Simulation summary

HSE06 hybrid DFT predicts that an O-on-N substitution paired with a Hf-on-Al substitution in aluminum nitride (charge +1, spin 1/2, about C1 symmetry, nucleus: Al with 4 N at 1.88 to 1.90 Å, 5.28 Å from the atom with the most spin) (remark: the isotropic part lacks core polarization) has an isotropic hyperfine parameter a for ²⁷Al of 27.5 MHz and an axial part b of the aluminum-27 hyperfine interaction (A∥ = A_iso + 2b) of 1.47 MHz.